Computed values

interstitial O near the amorphous-SiO2-on-amorphous-InGaZnO4 interface (model 2) (5.1 Å into the amorphous SiO2 from interface 1, bonded to 2 Si at charge 0) was studied in HISS (remark: one site in one model; shallow levels aren't counted; the defect moves or rebonds away from this site), where its q for E_VBM ≤ E_F ≤ E_CBM in a-InGaZnO4 equals 0.00 e.